We ran r²SCAN ΔSCF on r²SCAN+rVV10 geometries on a C atom (in C2H6N; bonded to 3 H and N; one of 2 alike) of reacted SiMe3(NMe2) (split into C3H9Si (on O) and C3H9N (with CH3 from the slab, with no bond to the surface)) on low-cristobalite SiO₂(101) covered with OCH₃ at an areal density of 4.9 nm⁻² (coverage = 0.61/nm2) (remark: not checked against measurements; other products may be lower) and found that its core-level C 1s binding-energy shift (relative to C bonded to 3 H and N in gaseous SiMe3(NMe2)) is -1.02 eV, its initial-state part of the C 1s shift (relative to C bonded to 3 H and N in gaseous SiMe3(NMe2)) is -0.28 eV and its final-state (screening) part of the C 1s shift (relative to C bonded to 3 H and N in gaseous SiMe3(NMe2)) is -0.74 eV.

We ran PBEsol ΔSCF on r²SCAN+rVV10 geometries on a C atom (bonded to 3 H and Si; one of 3 alike) of intact adsorbed SiMe3(NMe2) on O-covered Ir(111) (0.25 ML, fcc sites, 2×2) (coverage = 0.98/nm2) (remark: not checked against measurements; at best metastable, as a reacted form is lower) and found that its core-level C 1s binding-energy shift (relative to C bonded to 3 H and Si in gaseous SiMe3(NMe2), after adding the adsorbate-free surface's work function) is -0.15 eV.

When a C atom (bonded to 1 O at 1.52 Å and 3 Si at 1.89 to 1.93 Å; 2.1 Å from the defect's centre; 0.3 Å into the 4H-SiC from the interface) at interstitial H (charge +1; 1.3 Å into the amorphous SiO2 from the interface) in a stack of SiO₂ on a 4H-SiC(11̄00) substrate is calculated with r²SCAN ΔSCF on HSE06 geometries (remark: atoms' shifts narrowly missed their lab check; one small model of the interface), the core-level C 1s binding-energy shift (relative to the same atom without the defect) is 1.17 eV.

When Sr at the Hf position adjacent to C at the O position (SrHf–CO) in monoclinic hafnium dioxide (No. 14) (charge +2, on the O site with 3 Hf at 2.04 to 2.14 Å, atom: C with 2 O at 1.30 to 1.35 Å and 2 Hf at 2.38 to 2.58 Å, part of the defect) is calculated with HSE06 ΔSCF on r²SCAN geometries (remark: such values missed their lab check), the core-level C 1s binding-energy shift (relative to interstitial C at charge +4) is -3.24 eV.